Sb on S's site in free-standing monolayer 1T-HfS2
functional: DFT-HSE06
remark: a further charge may be stable
highest stable charge: 2 e
lowest stable charge: -1 e

C-type Dy2O3, As dopant on a Dy site, lattice site of multiplicity 8 and Wyckoff letter a, bonded to 6 O, bond lengths averaging 2.28 Å
functional: DFT-HSE06
highest stable charge: 2 e
lowest stable charge: -2 e

4H-SiC, Ga dopant on a C site, Wyckoff 2b site, 4-fold coordinated by Si, mean neighbour distance 1.88 Å
functional: DFT-HSE06
remark: not checked against measurements
highest stable charge: 2 e
lowest stable charge: -1 e

HfSiO4 (space group I41/amd), Cl on O's site
functional: r2SCAN with HSE06 band edges
remark: this method missed its lab check
highest stable charge: 1 e
lowest stable charge: -1 e

bixbyite In2O3 (space group Ia-3), Cu interstitial
functional: r2SCAN with HSE06 band edges
remark: a lower state may be missing; the carriers may be the host's own; a charge may not be stable
highest stable charge: 3 e

o-HfO2 (space group Pca21), Cr interstitial
functional: DD-RSH-CAM
remark: a lower state may be missing; a further charge may be stable; this method missed its lab check
highest stable charge: 4 e
lowest stable charge: 0.00 e

cubic InAs (space group F-43m), C dopant on an In site
functional: DFT-HSE06
remark: a further charge may be stable; this method missed its lab check
highest stable charge: 1 e
lowest stable charge: 0.00 e

GeSi3 (space group P-4m2), Fe dopant on a Ge site, atomically ordered alloy
functional: r2SCAN with HSE06 band edges
remark: a further charge may be stable; this method missed its lab check
highest stable charge: 0.00 e
lowest stable charge: -1 e